First-principles data

Formula & Space group & System & Theory & Remark & Result \\
\hline
amorphous In-Ga oxide (In:Ga = 1:2) & - & O atom (bonded to 3 Ga; 3.77 Å from the defect) at an O vacancy holding one H (charge -1; as H on metal; the missing O was bonded to 2 In and 1 Ga; nearest metals In at 1.9 Å, In at 1.9 Å, Ga at 1.9 Å, In at 3.3 Å and Ga at 3.5 Å) & DFT-r2SCAN & not checked against measurements; a learned potential made the glass; metals trap two of the electrons, and in HSE06 such forms are almost never as stable as charge +1; without the cell's charged background, about 0.2 eV higher per unit of positive charge; with the core hole its sign may differ & initial-state O 1s binding-energy shift (relative to its element's mean in the defect-free film) -0.03 eV; initial-state O 1s binding-energy shift (relative to the same atom without the defect) -0.07 eV \\
SnS-type monolayer of Sn2STe (Sn and S above, Sn and Te below) & - & geometry optimization started from a polar phase & HSE06 on r2SCAN+rVV10 geometries & not checked against measurements & in-plane 2D polarization 332 pC/m; electrostatic potential step (vacuum above minus below) 0.079 V; effective charge of a metal atom over its polar displacement 4.5 e \\
perovskite BaTiO3 with 4 La for Ba and 4 Sc for Ti in 8 formula units & - & one quasi-random cell, stress-free, space group Cc, pseudocubic axes a ≤ b ≤ c, single domain at 0 K and fixed strain & r2SCAN+rVV10 with PBEsol's Born charges and ε∞ & this method missed its lab check; the cell is polar, so this may be a frozen ferroelectric's response & lowest principal static permittivity 44.5; middle principal static permittivity 50.0; highest principal static permittivity 53.6 \\
adsorbed CH3 on the Si-terminated tetragonal-phase WSi2(112) slab with a preadsorbed CH coverage of 4.8 nm⁻² & - & slab area 1.24 × 10⁻¹⁴ cm² per cell & RPBE//rev-vdW-DF2 & the same calculation in rev-vdW-DF2 missed its lab check on clean surfaces; the surface itself rearranges & adsorption energy (negative if bound) -2.56 eV; change in adsorption energy from the clean surface (positive if weaker) -0.02 eV \\
gas-phase conversion of SiH2I2 to SiHI2SiCl3 via silylation by SiHCl3 with release of H2 & - & - & ωB97M-V//ωB97X-D3(BJ) & not checked against measurements & reaction enthalpy at 298 K 9.5 kJ/mol; Gibbs energy of reaction at 100 °C and 1 bar 27.5 kJ/mol; Gibbs energy of reaction at 200 °C and 1 bar 33.1 kJ/mol; Gibbs energy of reaction at 300 °C and 1 bar 38.6 kJ/mol; Gibbs energy of reaction at 400 °C and 1 bar 44.1 kJ/mol \\
reaction Si(CH3)(OC(CH3)(CHC(CH3)(O)))* → acac* + SiCH3* on Pt(111) & - & acac: acetylacetonate & optB88-vdW//rev-vdW-DF2 & the same calculation in rev-vdW-DF2 missed its lab check & activation barrier from the adsorbed reactant 0.94 eV \\
2H-tungsten(IV) selenide & P63/mmc & H-Mo pair (H_i–Mo_W), 2H polytype, at the measured lattice, charge 0, C2v symmetry, local vibrational mode: the 2nd highest of 3 & DFT-r2SCAN & - & isotope shift of the harmonic wavenumber (D in place of the defect's H) -324.9 cm-1; harmonic H/D wavenumber ratio (D in place of the defect's H) 1.409 \\
initially bare Al(111), then modified (added O: 3.6 per nm²) & - & recoil ejection of O from the surface, kick along the outward normal to the O atom, which has 3 O-Al bonds to the surface and is outermost, 0.83 nm² cell at 0 K, one trajectory after a recoil of 9.299 eV & r2SCAN molecular dynamics & - & kinetic energy of the O along the normal (at 68.94 fs) 0.59 eV \\
wet-etch step in which aqueous HF2⁻ breaks the Si-Ge bond of the SiGe cluster model SiH2(GeH3)-GeH3 & - & 1 extra explicit H2O, 1 M etchant, associative mechanism & DLPNO-CCSD(T)/CBS//B3LYP-D4 plus ωB97M-V/SMD solvation & this method missed its lab check; a lower path may exist; with so few waters the barrier may be far off; ωB97M-V's barriers for Ge and SiGe are far above those from measured etch rates & Gibbs energy barrier at 25 °C (largest rise from the reactants or any minimum reached first) 106.2 kJ/mol; log10 of the Eyring rate per bond in s⁻¹ (25 °C, 1 mol/L of etchant) -5.8 \\
osmium (Os) & P63/mmc & vacancy-mediated Sb diffusion, on the Os sublattice, in a pair with one Os vacancy & DFT-r2SCAN & not checked against measurements & migration barrier (within the (001) plane) 3.51 eV; upper bound on the migration barrier (in all three dimensions) 3.66 eV; top of the highest hop in which the guest moves (above the lowest guest-vacancy pair) 1.05 eV; solute-vacancy binding energy (positive if they attract) 1.00 eV \\
gas-phase formation of AlH3 and SiH3F from AlH2F and SiH4 via ligand exchange & - & - & ωB97X-D3(BJ) & - & reaction entropy at 298 K and 1 bar 0.1 J/(mol K); zero-point contribution to the reaction enthalpy -1.9 kJ/mol \\
InSb (F-43m) with S on 1.56% of the Sb sites (2.3×10²⁰ cm⁻³) & - & periodic array of neutral dopants, at the undoped r2SCAN+rVV10 lattice, no spin-orbit coupling & LAK on r2SCAN geometries & the same calculation in HSE06 missed its lab check & calculated change in the band gap on doping (between the host-like band edges) -0.113 eV \\
Nb4N3 & I4/mmm & vacancy-mediated Pt diffusion, Nb sublattice, paired with V_Nb, rich limits at the elemental references or the onset of spontaneous vacancy formation, other compounds not considered & DFT-r2SCAN & this method missed its lab check; diffusion in real samples may be far faster & activation energy of diffusion with equilibrium vacancies (Nb-rich) 4.84 eV; activation energy of diffusion with equilibrium vacancies (N-rich) 3.21 eV \\
the gas-phase dissociative ionization e⁻ + ScCl2(OSiMe3) → ScCl2⁺ + OSiMe3 + 2 e⁻ & - & - & CCSD(T)//ωB97X-D3(BJ) & not checked against measurements & thermochemical threshold energy at 0 K 13.23 eV \\
In_Hf point defect close to the interface of amorphous HfO2 on amorphous In3GaZn2O8 & - & 0.0 Å into the amorphous In3GaZn2O8 from interface 1, at a site bonded to 6 O, Fermi level at the VBM of amorphous In3GaZn2O8, against tetragonal In and hcp Hf & DFT-r2SCAN & one site in one model; not checked against measurements & formation energy (charge +1) 6.81 eV; formation energy (charge 0) 7.28 eV; formation energy (charge -1) 7.28 eV \\
Ru(0001) with no preadsorbed species & - & band of the bend of CH bonded to two C and Ru (the 6th highest in wavenumber of 6 such; 3 modes per cell) at the reacting site before the step C5H5* → C5H4* + H* (earlier: Cp is adsorbed alone), computational cell 1.0 nm² in area & DFT-PBEsol & not checked against measurements & infrared intensity (per cell, field normal to the surface) 14 km/mol \\
N2H4* → 2 NH2* on CH2CHCH2-precovered Mo(321) (2.7 CH2CHCH2/nm²) & - & slab area 1.11 × 10⁻¹⁴ cm² per cell & r2SCAN+rVV10//rev-vdW-DF2 & the same calculation in rev-vdW-DF2 missed its lab check on clean surfaces' barriers; the layer rearranges into a higher form than its reference, and a lower one may exist & activation barrier from the adsorbed reactant 0.15 eV \\
reaction Ti(CH3)Cl3* → Ti(CH2)Cl3* + H* on Al-terminated γ-TiAl(110) precovered with 8.8 Cl per nm² & - & slab area 1.37 × 10⁻¹⁴ cm² per cell & harmonic transition-state theory on RPBE//rev-vdW-DF2 & the layer has a lower arrangement that the search missed; the surface itself rearranges; counts from the reactant's rearranged layer; the search may have missed a lower arrangement of the layer; may include a further rebuilding of the surface; the layer is metastable; may be too fast, as any rise to the separated fragments isn't counted & log10 of the reaction probability per collision from the gas (300 °C, if the layer doesn't block it) -24.7 \\
amorphous In-Ga-Zn-O (In:Ga:Zn = 3:2:1) & - & In atom (bonded to 5 O at 2.05 to 2.26 Å), pristine structure from quench run 8 & LAK on r2SCAN geometries & such values missed their lab check, which had only other elements; a learned potential made the glass & quadrupole coupling C_Q of ¹¹⁵In -139 MHz \\
amorphous In-Ga-Zn-O (In:Ga:Zn = 5:1:6) & - & O atom (bonded to 2 In and 2 Zn at 1.98 to 2.25 Å), pristine structure from quench run 7 & LAK on r2SCAN geometries & such values missed their lab check; a learned potential made the glass & quadrupole coupling C_Q of ¹⁷O -1.39 MHz \\
SiF4* → SiF3* + F* on Si-terminated Mo3Si(110) with 14.8 Si/nm² preadsorbed & - & slab area 1.35 × 10⁻¹⁴ cm² per cell & optB88-vdW//rev-vdW-DF2 & the same calculation in rev-vdW-DF2 missed its lab check on clean surfaces' barriers; the surface itself rearranges; the layer rearranges into a higher form than its reference, and a lower one may exist; an adsorbed state may be short-lived; the layer has a lower arrangement that the search missed & reverse activation barrier from the separately adsorbed products 2.00 eV \\
amorphous In-Ga-Zn oxide (In:Ga:Zn = 2:1:3) & - & Zn atom (bonded to 4 O and 1 H; to 4 O without the defect; 1.89 Å from the defect) at interstitial H (charge -1; as H on metal; nearest metals Ga at 1.6 Å, Zn at 1.9 Å, Zn at 3.1 Å, In at 3.2 Å and In at 3.3 Å) & DFT-r2SCAN & such values missed their lab check; a learned potential made the glass; usually not the lowest form at this charge; includes a lasting rearrangement of the glass & quadrupole coupling C_Q of ⁶⁷Zn 13.1 MHz; field-gradient asymmetry η 0.33 \\
N_O-F complex near the a-Al2O3/a-InGaZnO4 interface & - & 2.5 Å deep in a-InGaZnO4, measured from interface 1 & TASK & one site in one model; a metastable level in HSE06; the glass itself may hold the carrier; includes a wider rearrangement of the stack; the same calculation in HSE06 missed its lab check & transition level above valence band of amorphous InGaZnO4 (+3/+2) 2.13 eV \\
aqueous oxidation of the Si-H bond of SiH(GeH3)2-H (a SiGe cluster model) by H2O2 with HF & - & 3 extra explicit H2O, preassociated etchant at 1 mol/L, multistep oxidation & PBE0-D3(BJ)/SMD//B3LYP-D4 & this method missed its lab check & Gibbs energy barrier at 25 °C (largest rise from the reactants or any minimum reached first) 135.2 kJ/mol; log10 of the Eyring rate per bond in s⁻¹ (25 °C, 1 mol/L of preassociated etchant) -10.9 \\